1. α-cristobalite SiO2(101) with 4.9 single silanols per nm², band of the C-C stretch of CH3 bonded to C (mixed with the symmetric N-C stretch of CH2 bonded to C and N; rock of CH3 bonded to C; the 2nd highest in wavenumber of 3 such; one mode per cell) at the reacting site after the step O-H* + SiMe3(NEt2) → O-SiMe2(NEt2)* + CH4, 1.6 nm² cell: DFT (PBEsol) (remark: not checked against measurements; the product may have lower forms) infrared intensity I⊥ (per cell, field perpendicular to the surface plane) 18 km/mol